Formula & Symmetry & System & Functional & Remark & Result \\
\hline
SiMe2Cl2 adsorbed on Si(100)-(2×1), with one Cl on each dimer atom & - & coverage 0.85 per nm², intact & r²SCAN+rVV10 & not checked against measurements & binding energy to the surface (negative if bound) -0.30 eV \\
the reaction CCHC* → CHC* + C* on Si-terminated HfSi(210) (axes b < c < a) & - & - & RPBE//rev-vdW-DF2 & - & forward activation barrier from the adsorbed reactant 2.02 eV \\
the gas-phase reaction Mo(NEtMe)6 → Mo(NHMe)(NEtMe)5 + C2H4 & - & - & transition-state theory on r²SCAN-D4//PBE0-D3(BJ) & not checked against measurements; the program warned about an electronic state & log10 k_uni (s⁻¹) in the high-pressure limit at 200 °C -13.6; log10 k_uni (s⁻¹) in the high-pressure limit at 300 °C -8.8; log10 k_uni (s⁻¹) in the high-pressure limit at 400 °C -5.4 \\
β-trisilicon tetranitride & - & Ge_N, on the N site with 3 Si neighbours at a mean 1.73 Å, net spin 1 μB at charge 0 and 0 μB at charge -1, in a metastable form at charge -1 & r2SCAN & one charge is never the lowest (negative U); such values missed their lab check & reorganization energy in charge state 0, from the optimized geometry of charge state -1 0.70 eV; Huang-Rhys parameter for charge state 0, from the relaxed geometry of charge state -1 8.8; effective mode energy in charge state 0, one-dimensional 0/-1 configuration coordinate 69 meV; reorganization energy in charge state -1, from the optimized geometry of charge state 0 0.71 eV; Huang-Rhys parameter for charge state -1, from the relaxed geometry of charge state 0 8.7; effective mode energy in charge state -1, one-dimensional 0/-1 configuration coordinate 70 meV \\
trigonal tantalum heminitride & P-31m & Sn diffusion by exchange with a vacancy, on Ta's site, paired with a vacancy of Ta & optB86b-vdW on r²SCAN geometries & not checked against measurements; activation energies built on it missed their lab check & in-plane migration barrier, (001) plane 4.06 eV; upper-bound activation energy for migration in three dimensions 4.45 eV; highest saddle-point energy for solute jumps, relative to the most stable solute–vacancy pair 1.09 eV \\
neutral Ne atom interacting with a neutral Ta atom in vacuum & - & lowest electronic state found, the interaction energy over the bare nuclei's repulsion & scalar-relativistic r²SCAN & not checked against measurements; lacks spin-orbit coupling, which matters here & ratio of the interatomic potential to the unscreened nuclear Coulomb repulsion at 1.4 Å 0.00177; ratio of the interatomic potential to the unscreened nuclear Coulomb repulsion at 1.5 Å 0.00122; ratio of the interatomic potential to the unscreened nuclear Coulomb repulsion at 1.6 Å 0.000843; ratio of the interatomic potential to the unscreened nuclear Coulomb repulsion at 1.8 Å 0.000390; ratio of the interatomic potential to the unscreened nuclear Coulomb repulsion at 2 Å 0.000190; ratio of the interatomic potential to the unscreened nuclear Coulomb repulsion at 2.2 Å 0.000103 \\
gas-phase dissociative electron attachment e⁻ + SnCl3(NEt2) → SnCl3⁻ + NEt2 & - & - & PBE0-D3(BJ)//ωB97X-D3(BJ) & not checked against measurements & thermochemical threshold at 0 K -1.62 eV \\
pristine monoclinic HfO2(-111) & - & N atom (bonded to 2 C and Hf, and to Hf of the surface; one of 2 alike) of intact adsorbed Hf(NMe2)4, coverage 0.76 per nm² & r²SCAN+rVV10 & - & r(N-C) 1.46 Å; r(N-Hf) 2.22 Å; adsorbate–surface N–Hf bond length 2.28 Å; perpendicular height above the outermost heavy atom of the adsorbate-free substrate 1.4 Å \\
amorphous ZrO2 & - & reaction Zr-O + H2 → Zr-H + H-O of one molecule with one Zr-O bond, at one 2.01 Å bond picked for a low transition state, with the attacked Zr bonded to 7 O, and the leaving O to 2 Zr at an angle of 150° to the bond & r²SCAN+rVV10 & a learned potential made the glass; other bonds change too; the attacked bond doesn't fully break & zero-point energy (ZPE) contribution to the transition state energy, referenced to the isolated molecule and the empty glass 0.11 eV; ΔZPE of reaction (vs. free molecule + bare glass) 0.25 eV \\
O_i in a-In-Ga-Zn-O (In:Ga:Zn = 4:2:3) & - & at a site where it rests at charge 0 as a peroxide ion, with O bonded to In at 2.12 Å, In at 2.20 Å, In at 2.55 Å, and O bonded to Zn at 1.94 Å, In at 2.18 Å, Ga at 2.23 Å & HSE06 (relaxed in HSE06) & a learned potential made the glass; not checked against measurements, and a related check on crystals missed; one site in one model; includes a lasting rearrangement of the glass & E_CBM - E(0/−) 0.41 eV; E_CBM - E(−/2−) 1.29 eV; E(0/2−) - E_VBM 1.54 eV; E(0/−) - E_VBM 1.98 eV; E(−/2−) - E_VBM 1.10 eV \\
loss of one H atom from adsorbed SiHCl3 to the Ru(0001) surface, leaving SiCl3* and H* & - & - & harmonic transition-state theory on rev-vdW-DF2 & this method missed its lab check on barriers; it probably has a faster way to split; the saddle is mainly another motion than the bond's breaking & log10 of the forward rate constant in s⁻¹ at 200 °C 11.0; log10 of the forward rate constant in s⁻¹ at 300 °C 11.3; log10 of the forward rate constant in s⁻¹ at 400 °C 11.4; log10 of the reverse rate coefficient in s⁻¹ per surface site at 300 °C, for unit coverages of the reacting species -7.0; log10 of the probability of reaction per surface impingement from the gas at 300 °C -0.5 \\
wurtzite aluminium nitride & - & Al_N, charge +3, spin 1/2, about C1 symmetry, nucleus: Al with 2 N at 2.00 to 2.08 Å and 4 Al at 2.31 to 2.61 Å, part of the defect and with the most spin & DD-PBE0 on HSE06 geometries & this charge is never the stable one; the isotropic part lacks core polarization & ²⁷Al Fermi contact coupling A_iso 135 MHz; axial part b of the aluminum-27 hyperfine interaction (A∥ = A_iso + 2b) 54.4 MHz \\